Simulation summary

CH3-terminated Si(111) (one CH3 per top-layer Si), etch step (*Si)3Si(CH3) + HCl(g) → (*Si)2SiCl(CH3) + *SiH (HCl breaking the Si-Si back bond), 1.15 nm² surface cell by rev-vdW-DF2//r²SCAN+rVV10 (remark: not checked against measurements) → reactant adsorption energy (negative if bound) -0.13 eV, energy of reaction (infinitely separated reactants to product) 0.95 eV
3C-carborundum, H_{i}–v_{Si} pair, 3C polytype, charge 0, spin 3/2, about C3v symmetry, nucleus: Si with 4 C at 1.85 to 1.89 Å, 1.85 Å from the atom with the most spin, mean of 6 alike by HSE06 hybrid DFT (remark: a state with opposed spins is lower; not HSE06's ground state) → spin-up minus spin-down electron count in the atom's Voronoi cell 0.009 electrons, l = 0 projected spin population in the atom's PAW sphere -0.004 electrons, p-orbital spin population in the atom's PAW sphere -0.009 electrons, d-orbital spin population in the atom's PAW sphere 0.012 electrons
Y2Ni2Sn [Immm], r²SCAN geometry, a < b < c setting by r²SCAN + Boltzmann transport with a constant relaxation time (remark: this method missed its lab check on Hall coefficients for a constant mean free path; a component's sign depends on the scattering that is assumed) → weak-field ordinary Hall coefficient at 295 K with the magnetic field along the a axis -4.16 ×10⁻¹⁰ m³/C, ordinary R_H at 295 K (H ∥ b, low-field limit, negative if electron-like) -3.49 ×10⁻¹⁰ m³/C, ordinary Hall resistivity per unit field ρ_H/B at 295 K for weak B along c (negative for electron-like conduction) -0.740 ×10⁻¹⁰ m³/C, directionally averaged low-field Hall coefficient R_0 at T = 295 K -2.80 ×10⁻¹⁰ m³/C
gas-phase reaction GeCl3(OEt) → GeCl3(OH) + C2H4 by ωB97M-V//PBE0-D3(BJ) (remark: not checked against measurements) → enthalpy of activation at 298 K (one step) 243.8 kJ/mol, one-step Gibbs energy of the transition state relative to the reactants at 298 K and 1 bar 241 kJ/mol, one-step Gibbs energy of the transition state relative to the reactants at 500 K and 1 bar 239 kJ/mol, one-step Gibbs energy of the transition state relative to the reactants at 700 K and 1 bar 236 kJ/mol
O vacancy with Mg in place of Hf beside it near the interface of amorphous HfO2 on amorphous In2O3, distance from interface 1 into the amorphous HfO2: 0.0 Å by r2SCAN meta-GGA (remark: one site in one model; a lower structure may be missing; not checked against measurements) → passivation reaction energy (negative if exothermic) exchanging atoms with hcp Mg and hcp Hf (Fermi level at mid-gap of amorphous In2O3) 5.65 eV
amorphous In-Zn oxide (In:Zn = 2:1), O atom (of those within 4 Å) whose 1s level changes most at an O vacancy holding one H (charge -1; with two electrons trapped on metals) by LAK ΔSCF on r²SCAN geometries (remark: not checked against measurements; a learned potential made the glass; without the cell's charged background, about 0.2 eV higher per unit of positive charge; most sites may ionize in a larger cell; some sites aren't minima in HSE06; most sites include a lasting rearrangement of the glass; most sites are probably less stable than at charge +1) → mean O 1s binding energy of 4 sites minus that of all O atoms in the defect-free film -0.45 eV, lowest O 1s core-level shift among 4 sites, relative to the mean O 1s binding energy of the defect-free film -0.82 eV, O 1s core-level binding energy shift relative to the O average in the defect-free film (maximum over 4 sites) 0.00 eV
asymmetric Σ17 61.9° (1 -5 5)/(-7 -1 1) GB in fluorite-type CoSi2 with interstitial C, number 1 of 107 candidate sites, most stable first, ranked by a machine-learned force field, solute areal density 0.99 nm⁻² by PBEsol + Landauer transport (remark: the same calculation in r2SCAN missed its lab check on pure metals' clean boundaries; may depend on the cell's size; may not be converged) → solute contribution to the specific grain boundary resistance -0.58 fΩ m², ASR (area-specific resistance) 2.27 fΩ m², mean electron reflectivity seen from the (1 -5 5) grain 64.8 %, mean electron reflectivity seen from the (-7 -1 1) grain 64.5 %, Landauer G/A 0.2842 ×10¹⁵ S/m²
rutile GeO2 [P42/mnm], interstitial N by r2SCAN meta-GGA (remark: the spin is unsure; a lower state may be missing) → N_unpaired (q = +1) 0.0, N_unpaired (q = 0) 1, N_unpaired (q = -1) 0.0, N site-projected magnetic moment inside the PAW augmentation sphere, defect charge 0 0.47 μ_B
HCl adsorbed on Mo(321) with an Cl precoverage of 9.0 nm⁻², surface cell area 1.11 nm² by r²SCAN+rVV10//rev-vdW-DF2 (remark: the same calculation in rev-vdW-DF2 missed its lab check on clean surfaces; an adsorbed state may be short-lived; it binds differently on the clean surface) → change in adsorption energy relative to the clean surface (positive = weaker binding) 0.29 eV
wurtzite gallium mononitride [P6_3mc], v_{N}–Fe_{Ga} pair, 0 charge state, spin-2, near-Cs symmetry by PBEsol on HSE06 geometries → N↑ − N↓ summed over all Fe atoms 3.44 electrons, N↑ − N↓ summed over all Ga atoms 0.11 electrons, N↑ − N↓ summed over all N atoms 0.46 electrons
non-crystalline In–Ga–Zn oxide with [In]:[Ga]:[Zn] = 2:3:1, Ga atom (bonded to 4 O at 1.82 to 1.88 Å) (the lower in coupling of 2 such), sample 1, generated by quenching, no defect introduced by HSE06 on r²SCAN geometries (remark: such values missed their lab check; a learned potential made the glass) → C_Q (e²qQ/h) of ⁷¹Ga -11.3 MHz
gaseous OsOF, name: fluorooxoosmium by ωB97M-V//ωB97X-D3(BJ) (remark: not checked against measurements; a ground state's spin is unsure; spin-contaminated) → AIE 9.62 eV
disilicon dinitride oxide (Si2N2O) [Cmc2_1], v_{N}, total magnetic moment 0 μB for q = +3 and 1 μB for q = +2 by r2SCAN meta-GGA (remark: the same atoms are lower as another defect; one charge is never the lowest (negative U); one vibration describes it poorly; from an extrapolated curve; such values missed their lab check) → mean number of phonons emitted (Huang–Rhys factor) on relaxing in charge state +3 from the charge +2 geometry 39
single ruthenium atom on free-standing graphene with a V2(555-777) defect, at the saddle point for penetration through the sheet by r²SCAN+rVV10 → perpendicular distance from the mid-plane of the sheet 0.13 Å, net Bader charge of Ru 0.82 e, m_Hirshfeld(Ru) 0.00 μ_B, M_tot 0 μ_B, distance of closest approach between Ru and C atoms 1.85 Å, E_def(sheet) 8.08 eV
the reaction TaCp(CO)4(g) + 2 SiH3N(CH3)2(g) → TaSi2(s) + 2 CH3NCH2(g) + 5/3 CH3CCH(g) + 4 CO(g) + 19/6 H2(g) by RPBE//rev-vdW-DF2 (remark: this method missed its lab check, putting depositions too far uphill) → ΔE_el for the reaction 6.17 eV, reaction free energy ΔG(T = 200 °C, p_i = 1 bar for each gas) 0.27 eV, reaction free energy ΔG(T = 300 °C, p_i = 1 bar for each gas) -0.82 eV, reaction free energy ΔG(T = 400 °C, p_i = 1 bar for each gas) -1.91 eV
polar orthorhombic (Pca21) Hf0.5Zr0.5O2 with Al on 6.25% of the cation sites, Gd on 6.25% of the cation sites and compensating vacancies on 3.12% of the O sites, stress-free, one quasi-random Hf14Zr14Al2Gd2O62 cell, single domain, axis 1 the long one and 3 along the polarization as counted from fluorite by r²SCAN+rVV10 (remark: not checked against measurements; uncertain, as one strain is very soft; functionals disagree widely) → d33 -7.5 pm/V
corundum (aluminum(III) oxide), H_{i}–Zn_{Al} pair, charge 0, C1 symmetry, local vibrational mode: the 3rd highest of 3, a bend or wag of H across its bond to O by PBEsol at r²SCAN's lattice → mode frequency (harmonic) 1026 1/cm
Cl substituting for Ti at the coincidence interface of C54 TiSi2(001) with Si-terminated 3C-SiC(111), solute density one per 0.59 nm², 3:7 coincidence cell, 10.7° rotation, SiC strained by 1.6% and 1%, cell setting with a shortest and c longest by GGA-PBEsol (remark: not checked against measurements; an idealized interface, with no sites tried inside the SiC; the two sides sheared, so it depends on the coverage; the solute relaxes over 1 Å off that site) → E_seg at the most stable segregation site, relative to a substitutional site in bulk TiSi2 (negative if bound) -2.98 eV
gaseous ZrMe4, name: tetramethylzirconium by r²SCAN-D4//ωB97X-D3(BJ) (remark: not checked against measurements) → vertical ionization potential 8.83 eV, AIE 8.34 eV, adiabatic electron affinity (AEA) 0.03 eV, vertical detachment energy (VDE) of the anion 0.61 eV
a free-standing (010) film of 8 cation layers cut from polar orthorhombic (Pca21) Hf0.5Zr0.5O2, polar axis c, Hf and Zr in alternate planes, with 2 × (O replaced by 2 F) on each face per 27 Å² cell by HSE06 on r²SCAN+rVV10 geometries (remark: not checked against measurements; the k-mesh can miss a band edge) → electron affinity (EA) based on the bulk conduction band edge, averaged over the top and bottom surfaces 2.87 eV
Y/1H-TaS2 monolayer with one upper-face S monovacancy (one Y atom, no substrate), at its adsorption site for approach from above by rev-vdW-DF2 → net Bader charge of Y 1.50 e, m_Hirshfeld(Y) 0.00 μ_B, M_tot 0 μ_B, distance of closest approach between Y and S atoms 2.59 Å, distance of closest approach between Y and Ta atoms 3.07 Å
amorphous SiO2 with 4.1 Si-CH3 per nm², recoil ejection of H from the surface, 1.45 nm² slab at 0 K, outermost H launched along the outward normal, 1 bond to substrate C by r²SCAN+rVV10 on r²SCAN geometries (remark: not checked against measurements; a learned potential made the glass) → frozen-geometry removal energy E_rem of neutral H 4.82 eV
gas-phase reaction Mo(vtms)(CO)5 → Mo(CO)5 + SiMe3(vinyl), vtms: vinyltrimethylsilane by a collision-limit estimate on r²SCAN-D4//PBE0-D3(BJ) (remark: not checked against measurements) → log10(k∞,max/s⁻¹) at 200 °C 6.3, log10(k∞,max/s⁻¹) at 300 °C 8.7, log10(k∞,max/s⁻¹) at 400 °C 10.3
gas-phase reaction Ti(vinyl)Cl3 → TiCl3 + vinyl by a collision-limit estimate on ωB97M(2)//PBE0-D3(BJ) (remark: not checked against measurements) → log10(k∞,max/s⁻¹) at 200 °C -9.5, log10(k∞,max/s⁻¹) at 300 °C -4.6, log10(k∞,max/s⁻¹) at 400 °C -1.2